First-principles data

## hydroxylated monoclinic HfO2(-111), with 2.3 terminal OH and 2.3 bridging OH per nm², those unreacted O-H bonds that were held in place (3 per cell) around the step O-H* + WF6 → O-WF5* + HF, 1.3 nm² cell
finite-field PBEsol results
remark: not checked against measurements; other bonds also changed, which the equation doesn't show; the product may have lower forms; each bond is taken as a local mode
total IR intensity of their stretching modes after the reaction step (electric field normal to the surface): 64 km/mol

## NH₂/H-terminated Si(100)-(2×1) (one of each per dimer, all NH₂ on the same side of the dimer row), those unreacted N-H bonds that were held in place (4 per cell) around the step N-H* + Hf(NEtMe)4 → N-Hf(NEtMe)3* + HNEtMe, A_cell = 1.2 nm²
finite-field PBEsol results
remark: not checked against measurements; each bond is taken as a local mode
total stretching-mode intensity I_IR before the reaction step (surface-normal field): 8 km/mol

## AlN(101̄0) surface with each top-layer Al capped by one NH₂ and each top-layer N by one H, those unreacted N-H bonds that were held in place (3 per cell) around the step N-H* + N-Hf(NH2)3* → (N)2Hf(NH2)2* + NH3 (earlier: HfCl4 binds at N-H and loses Cl as HCl, then NH3 replaces the grafted group's Cl with NH2, releasing HCl (three times)), A_cell = 0.9 nm²
finite-field PBEsol results
remark: not checked against measurements; another conformer than in r2SCAN+rVV10; the product may have lower forms; each bond is taken as a local mode
total IR intensity of their stretching modes after the reaction step (electric field normal to the surface): 50 km/mol

## α-cristobalite SiO2(101) with 4.9 single silanols per nm², those unreacted O-H bonds that were held in place (3 per cell) around the step O-Hf(C5H5)(OH)2* + H2O → O-Hf(OH)3* + CpH (earlier: HfCp(NMe2)3 binds at O-H and loses NMe2 as HNMe2, then H2O replaces the grafted group's NMe2 with OH, releasing HNMe2 (twice)), 1.6 nm² cell
finite-field PBEsol results
remark: not checked against measurements; each bond is taken as a local mode
total stretching-mode intensity I_IR before the reaction step (surface-normal field): 16 km/mol